Computed values

triclinic C12H12Cl2CuN4O10 (P-1, no. 2)
functional: r²SCAN+rVV10
electron density of states mass: 17 m_e
effective density of conduction states at 300 K: 1.8e+21 per cm³
distance to the next conduction band of its spin: 0.49 eV
distance to the conduction bottom of the other spin: 0.48 eV
hole density of states mass: 16 m_e
effective density of valence states at 300 K: 1.5e+21 per cm³

hexagonal Rb2K3AgP2 (P63/mmc, no. 194)
functional: r²SCAN+rVV10
electron density of states mass: 0.28 m_e
effective density of conduction states at 300 K: 3.8e+18 per cm³
distance to the next conduction band: 0.80 eV
hole mass: 3.2 m_e
hole density of states mass: 8.7 m_e
effective density of valence states at 300 K: 6.5e+20 per cm³

tetragonal ZnMn2F6 (P42/mnm, no. 136)
functional: r²SCAN+U
electron density of states mass: 0.50 m_e
effective density of conduction states at 300 K: 9e+18 per cm³
distance to the next conduction band of its spin: 1.67 eV
hole mass: 4.2 m_e
hole density of states mass: 23 m_e
effective density of valence states at 300 K: 2.8e+21 per cm³

Eu4CmO(BO3)3 (Cm)
functional: r²SCAN
electron density of states mass: 0.60 m_e
effective density of conduction states at 300 K: 1.2e+19 per cm³
distance to the next conduction band of its spin: 0.48 eV
distance to the conduction bottom of the other spin: 0.18 eV
hole density of states mass: 20 m_e
effective density of valence states at 300 K: 2.2e+21 per cm³

Cs2TlVF6 (R-3m)
functional: r²SCAN+U
electron density of states mass: 16 m_e
effective density of conduction states at 300 K: 1.7e+21 per cm³
distance to the next conduction band of its spin: 1.58 eV
distance to the conduction bottom of the other spin: 1.20 eV
hole density of states mass: 25 m_e
effective density of valence states at 300 K: 3.2e+21 per cm³

triclinic C16H15FN2O4 (P-1, no. 2)
functional: r²SCAN+rVV10
electron density of states mass: 14 m_e
effective density of conduction states at 300 K: 1.3e+21 per cm³
distance to the next conduction band: 0.06 eV
hole mass: 35 m_e
hole density of states mass: 13 m_e
effective density of valence states at 300 K: 1.2e+21 per cm³

LiTlPo (P4/nmm)
functional: r²SCAN+rVV10
electron density of states mass: 0.90 m_e
effective density of conduction states at 300 K: 2.1e+19 per cm³
distance to the next conduction band: 0.62 eV
hole mass: 0.36 m_e
hole density of states mass: 1.1 m_e
effective density of valence states at 300 K: 3e+19 per cm³

CaBiO2F (P21/m)
functional: r²SCAN
electron density of states mass: 2.8 m_e
effective density of conduction states at 300 K: 1.2e+20 per cm³
distance to the next conduction band: 0.25 eV
hole mass: 1.3 m_e
hole density of states mass: 3.0 m_e
effective density of valence states at 300 K: 1.3e+20 per cm³

hexagonal WO3 (P63cm, no. 185)
functional: r²SCAN
electron density of states mass: 2.4 m_e
effective density of conduction states at 300 K: 9.4e+19 per cm³
distance to the next conduction band: 0.18 eV
hole mass: 2.0 m_e
hole density of states mass: 6.2 m_e
effective density of valence states at 300 K: 3.9e+20 per cm³

monoclinic AgOCN (P21/m, no. 11)
functional: r²SCAN+rVV10
electron density of states mass: 1.8 m_e
effective density of conduction states at 300 K: 6e+19 per cm³
distance to the next conduction band: 0.25 eV
hole mass: 1.6 m_e
hole density of states mass: 3.5 m_e
effective density of valence states at 300 K: 1.7e+20 per cm³

Na4CdUO6 (C2/m)
functional: r²SCAN
electron density of states mass: 36 m_e
effective density of conduction states at 300 K: 5.4e+21 per cm³
distance to the next conduction band: 0.67 eV
hole mass: 4.1 m_e
hole density of states mass: 7.2 m_e
effective density of valence states at 300 K: 4.8e+20 per cm³

C24H20FeN10O2 (P-1)
functional: r²SCAN+rVV10
electron density of states mass: 8.1 m_e
effective density of conduction states at 300 K: 5.8e+20 per cm³
distance to the next conduction band of its spin: 0.00 eV
hole density of states mass: 12 m_e
effective density of valence states at 300 K: 9.9e+20 per cm³
distance to the next valence band of its spin: 1.29 eV

K2NaAlO3 (Cmme)
functional: r²SCAN
electron density of states mass: 0.44 m_e
effective density of conduction states at 300 K: 7.3e+18 per cm³
distance to the next conduction band: 1.85 eV
hole mass: 3.5 m_e
hole density of states mass: 3.3 m_e
effective density of valence states at 300 K: 1.5e+20 per cm³

trigonal Sr6Au2N3Cl (P-3m1, no. 164)
functional: r²SCAN
electron density of states mass: 1.2 m_e
effective density of conduction states at 300 K: 3.4e+19 per cm³
distance to the next conduction band: 0.18 eV
hole mass: 18 m_e
hole density of states mass: 28 m_e
effective density of valence states at 300 K: 3.6e+21 per cm³

Ba3SiO (Pnma)
functional: r²SCAN+rVV10
electron density of states mass: 0.51 m_e
effective density of conduction states at 300 K: 9.2e+18 per cm³
distance to the next conduction band: 0.10 eV
hole mass: 0.69 m_e
hole density of states mass: 2.1 m_e
effective density of valence states at 300 K: 7.9e+19 per cm³

Pb2Se5 (P1)
functional: r²SCAN+rVV10
electron density of states mass: 1.2 m_e
effective density of conduction states at 300 K: 3.1e+19 per cm³
distance to the next conduction band: 0.46 eV
hole mass: 0.53 m_e
hole density of states mass: 0.65 m_e
effective density of valence states at 300 K: 1.3e+19 per cm³